First-principles data

## non-crystalline InGaZnO4, In atom (bonded to 6 O; 3.86 Å from the defect) at an O vacancy holding one H (charge +1; as H on metal; the missing O was bonded to 2 Ga and 1 Zn; nearest metals Ga at 1.8 Å, Zn at 1.8 Å, Ga at 2.9 Å, Zn at 3.8 Å and Ga at 3.9 Å)
HSE06 on r2SCAN geometries results
remark: such values missed their lab check, which had only other elements; a learned potential made the glass
quadrupole coupling constant C_Q of ¹¹⁵In: 100 MHz